Calculated properties

Within r²SCAN + T-matrix and Boltzmann transport, a cerium-on-aluminum substitution (Ce_{Al}) in sapphire (aluminum(III) oxide) (q = +1, defect density 1×10²⁰ cm⁻³, without phonon-carrier scattering, orientational average) (remark: this method missed its lab check on dopants that give free carriers; the defect's scattering is probably a little low; may not be converged in the phonon mesh) is found to have a lattice thermal conductivity at 200 K of 39.0 W/(m K), a lattice thermal conductivity at 400 K of 19.8 W/(m K) and a lattice thermal conductivity at 600 K of 13.9 W/(m K).